We ran DFT (LDA) on Be-Ti codoped zincblende AlN with 8.33% and 8.33% of the cations replaced, respectively (stress-free, one quasi-random Al40Be4Ti4N48 cell) (remark: not checked against measurements) and found that its energy relative to the wurtzite phase is 32.9 meV per formula unit.
When the reaction SiClI3* → SiI3* + Cl* on Si-terminated hexagonal MoSi2(10-11) is calculated with harmonic transition-state theory on RPBE//rev-vdW-DF2 (remark: the surface itself rearranges), the log10 of the reaction probability per collision from the gas (300 °C) is -16.7.
When F on O's site next to Ti on Hf's site in HfZrO4 (Pc) (an ordered alloy, in its lowest form at each charge) is calculated with DFT-HSE06 (remark: not checked against measurements), the lowest principal value of the elastic dipole (positive if it expands the crystal) (charge +1, Fermi level at the valence band top) is -10.1 eV, the middle principal value of the elastic dipole (positive if it expands the crystal) (charge +1, Fermi level at the valence band top) is -4.8 eV and the highest principal value of the elastic dipole (positive if it expands the crystal) (charge +1, Fermi level at the valence band top) is -0.3 eV.
When a Zn atom (bonded to 4 O at 1.96 to 2.12 Å) in amorphous phase of InGaZnO4 (3 K/ps quench) (defect-free, quenched sample 6) is calculated with r²SCAN with semicore states (remark: such values missed their lab check; a learned potential made the glass), the quadrupole coupling C_Q of ⁶⁷Zn is -21.4 MHz.
When an intermediate of the gas-phase ligand exchange Al(C2H5)2(CH3) + Al(CH3)3 → Al(C2H5)(CH3)2 + Al(C2H5)(CH3)2 (singlet, with both the old and the new bonds) is calculated with ωB97X-D3(BJ), the Al-C distance (longer bond that the reaction forms) is 2.14 Å and the Al-C Mayer bond order (longer bond that the reaction forms) is 0.53.
We ran HISS on substitutional aluminum (Al_Ga) near the interface in an amorphous Al2O3-on-InGaZnO4 stack, both layers amorphous (2.2 Å into the amorphous InGaZnO4 from interface 1, at a site bonded to 5 O, Fermi level at the VBM of amorphous InGaZnO4, against fcc Al and α-Ga) (remark: one site in one model; a hybrid's energy for a metal is a doubtful reference; not checked against measurements) and found that its formation energy (charge 0) is -3.06 eV.
When the SiHCl3* → SiHCl2* + Cl* step on CsCl-type RuSi(110) with Ru/Si termination and a CO precoverage of 6.2 nm⁻² (0.97 nm² cell) is calculated with rev-vdW-DF2 (remark: this method missed its lab check on clean surfaces' barriers; DFT didn't follow the whole path), the activation barrier from the adsorbed reactant is 1.24 eV and the energy of the transition state relative to the gas-phase reactant is 0.76 eV.
We ran DFT-r2SCAN on an O atom (bonded to 2 Ga and 1 Zn; 3.37 Å from the defect) at interstitial H (charge +1; as a hydroxyl; nearest metals Zn at 2.3 Å, Ga at 2.6 Å, Ga at 2.6 Å, Zn at 2.6 Å and Zn at 2.7 Å) in a-Ga-Zn-O (cation ratio Ga:Zn = 1:1) (remark: such values missed their lab check; a learned potential made the glass) and found that its quadrupole coupling C_Q of ¹⁷O is 4.49 MHz and its field-gradient asymmetry η is 0.61.
When the metal with the most spin at an O vacancy holding one H (charge 0; with one electron trapped on metals) in a-In–Ga–Zn–O with cation ratio In:Ga:Zn = 3:1:2 is calculated with HSE06 on r²SCAN geometries (remark: not checked against measurements; a learned potential made the glass; this method's Ga and In couplings were 30 to 70% too small in two measured radicals; the isotropic part lacks core polarization; such forms are almost never the stable ones; most sites may ionize in a larger cell), the isotropic ¹¹⁵In hyperfine coupling (mean over 4 sites where that is In) is 5997 MHz, the isotropic ¹¹⁵In hyperfine coupling (lowest of 4 sites where that is In) is 2465 MHz, the isotropic ¹¹⁵In hyperfine coupling (highest of 4 sites where that is In) is 7302 MHz and the scatter (1σ) of the isotropic ¹¹⁵In hyperfine coupling (over 4 sites where that is In) is 2361 MHz.
When gaseous Te(NEt2)(OH) (name: (diethylamido)(hydroxo)tellurium) is calculated with ωB97X-D3(BJ), the zero-point energy is 4.183 eV.
When a single interstitial Ir atom in a-MgAl2O4 (charge +2, Fermi level at mid-gap, mean over cells' lowest sites) is calculated with DD-PBE0 on r²SCAN geometries (remark: not checked against measurements; a learned potential made the glass), the solution energy (against a free Ir atom) is -2.55 eV.
We ran PBEsol on r²SCAN+rVV10 geometries on a free-standing GeO2(110) thin film (rutile, P42/mnm, 4 cation layers) (2×1 cell, with 4 HF taken up on each face per 36 Å² cell) (remark: not checked against measurements) and found that its surface energy (mean of both faces, relative to the crystal and free HF at 0 K) is -0.85 J/m², its energy relative to the bulk rutile (P42/mnm) phase and free HF at 0 K is -237.7 meV per cation and its energy change from the bare film (per HF taken up, negative if favorable) is -1.034 eV.
We ran DD-PBE0 on HSE06 geometries on the complex formed by substitutional sulfur on the oxygen site and substitutional silicon on the hafnium site (S_O–Si_Hf) in monoclinic hafnium oxide (P2_1/c) (charge +1, spin 1/2, on the O site with 4 Hf at a mean 2.20 Å, about C1 symmetry, nucleus: Si with 4 O at 1.66 to 1.83 Å and 1 S at 2.18 Å, part of the defect, 2.18 Å from the atom with the most spin) (remark: this charge is never the stable one; the isotropic part lacks core polarization) and found that its isotropic ²⁹Si hyperfine coupling a is 7.77 MHz and its axial ²⁹Si hyperfine coupling b (A∥ = a + 2b) is 0.43 MHz.
When an O atom (bonded to 1 In and 2 Ga at 1.87 to 2.25 Å) in amorphous In-Ga oxide (In:Ga = 1:1) (defect-free, quenched sample 6) is calculated with LAK on r²SCAN geometries (remark: such values missed their lab check; a learned potential made the glass; the sign means little, as η is near 1), the quadrupole coupling C_Q of ¹⁷O is 3.23 MHz.
When the reaction N-H* + SiHMe3 → N-SiMe3* + H2 (first ligand exchange) on β-Si3N4(0001) surface with 6.0 NH2/nm² and 6.0 NH/nm² (1.50 nm² cell) is calculated with HSE06-D3(BJ)//r²SCAN+rVV10, the lowest unoccupied level of the slab (after the step, with any gaseous product gone, relative to vacuum) is -0.81 eV.
When an In atom (neighbours O at 2.11, 2.17, 2.23, 2.26, 2.38 and 2.61 Å; H at 1.86 Å; nearest metal Ga at 3.00 Å; 1.86 Å from the defect) at an O vacancy with one H 2.6 Å away (charge -1; as H on metal; the missing O was bonded to 2 In and 1 Ga; the metals nearest to the vacant site are In at 1.4 Å, In at 1.9 Å, Ga at 2.2 Å, In at 3.4 Å and In at 3.4 Å) in a-In-Ga-O (cation ratio In:Ga = 2:1) is calculated with DFT-r2SCAN (remark: such values missed their lab check, which had only other elements; a learned potential made the glass; metals trap two of the electrons, and in HSE06 such forms are almost never as stable as charge +1), the quadrupole coupling C_Q of ¹¹⁵In is 240 MHz and the field-gradient asymmetry η is 0.75.
We ran DFT-HSE06 on a Si dangling bond (backed by two Si and one Ge) with added H near the interface of SiO2 on Si0.5Ge0.5(001) strained to Si (0.8 Å into the Si0.5Ge0.5 from interface 2) (remark: one site in one model; a lower structure may be missing; this method missed its lab check) and found that its binding energy (positive if bound) relative to a free H atom (charge 0 before and after) is 3.37 eV, its binding energy (positive if bound) relative to a free H atom (Fermi level at the VBM of Si0.5Ge0.5) is 3.37 eV, its binding energy (positive if bound) relative to a free H atom (Fermi level at mid-gap of Si0.5Ge0.5) is 3.37 eV and its binding energy (positive if bound) relative to a free H atom (Fermi level at the CBM of Si0.5Ge0.5) is 3.05 eV.
We ran rev-vdW-DF2 on solid Fe2(acac)3(hfac)2 (molecular crystal, space group P-1, 2 formula units per primitive cell, an ordered model of a disordered crystal) and found that its mean Fe-O bond length is 2.049 Å, its shortest intermolecular H-H contact is 2.09 Å, its shortest intermolecular F-H contact is 2.41 Å, its shortest intermolecular O-H contact is 2.48 Å and its shortest intermolecular Fe-F contact is 3.73 Å.
When cleavage of fluorine from surface-bound SiFCH3, with SiCH3 and F both staying adsorbed, on Mo5Si3(110) terminated by silicon is calculated with r²SCAN+rVV10//rev-vdW-DF2 (remark: the same calculation in rev-vdW-DF2 missed its lab check), the activation barrier from the adsorbed reactant is 0.81 eV.
When gaseous Rh(O)H2 (name: dihydridooxorhodium) is calculated with binary-encounter-Bethe (BEB) theory on G0W0 levels//ωB97X-D3(BJ) (remark: not checked against measurements), the electron-impact ionization rate coefficient (Maxwellian electrons, kT = 2 eV) is 2.2e-16 m³/s, the electron-impact ionization rate coefficient (Maxwellian electrons, kT = 3 eV) is 1.8e-15 m³/s, the electron-impact ionization rate coefficient (Maxwellian electrons, kT = 5 eV) is 1.1e-14 m³/s and the electron-impact ionization rate coefficient (Maxwellian electrons, kT = 10 eV) is 5.8e-14 m³/s.
When a C atom (in C2H6Ga; bonded to 3 H and Ga; one of 2 alike) of reacted GaMe3 (split into C2H6Ga (on O) and CH3O (with O from the slab, with no bond to the surface)) on clean (111)-oriented Cu2O surface (coverage 0.81 per nm²) is calculated with HSE06 ΔSCF on r²SCAN+rVV10 geometries (remark: not checked against measurements; another termination may be more stable; the surface is metastable, as it has a lower form; includes a rearrangement of the slab; other products may be lower), the core-level C 1s binding-energy shift (relative to C bonded to 3 H and Ga in gaseous GaMe3) is -0.85 eV.
We ran PBEsol ΔSCF on r²SCAN+rVV10 geometries on a C atom (bonded to H, N and C; one of 2 alike) of intact adsorbed pyridine on hydroxylated α-Al2O3(0001), with 5.1 terminal OH and 5.1 bridging OH per nm² (coverage 0.73 per nm²) (remark: not checked against measurements; a bond of the surface opens) and found that its core-level C 1s binding-energy shift (relative to C bonded to H, N and C in gaseous pyridine) is 0.63 eV.
When the gas-phase reaction WCl3F2 + HF → WCl2F3 + HCl is calculated with r²SCAN-D4//ωB97X-D3(BJ) (remark: the same calculation in ωB97M-V missed its lab check on activation energies; the saddle lies below the separated products; strong spin-orbit coupling is left out), the activation enthalpy at 298 K (from separated reactants, doublet path) is -38.0 kJ/mol.
We ran r²SCAN on r²SCAN+rVV10 geometries on a Cl atom (bonded to 3 W of the surface; one of 4 alike) of reacted SnCl4 (split into Sn (on W) and 4 × Cl (on W)) on W(110) (clean surface) (coverage 0.88 per nm²) (remark: other products may be lower) and found that its Bader charge of Cl (ground state) is -0.64 e, its Bader charge of Cl (with the core hole, counting its charge) is -0.12 e, its adsorbate's gain of Bader electrons with the core hole (which overstates the charge transfer) is 0.52 and its range of the initial-state Cl 2p3/2 shifts over the like atoms (highest less lowest) is 0.17 eV.